With HSE06, we obtain for a complex of added H and an N dangling bond (two Si nearest neighbors) in the vicinity of the Si3N4/Si(001) interface (within non-crystalline Si3N4, 3.1 Å from interface no. 1) (remark: one site in one model; a lower structure may be missing; not checked against measurements) a binding energy (positive if bound) relative to interstitial H 4.3 Å into the amorphous Si3N4 (Fermi level at the VBM of Si) of 1.72 eV, a binding energy (positive if bound) relative to interstitial H 4.3 Å into the amorphous Si3N4 (Fermi level at mid-gap of Si) of 1.72 eV and a binding energy (positive if bound) relative to interstitial H 4.3 Å into the amorphous Si3N4 (Fermi level at the CBM of Si) of 1.72 eV.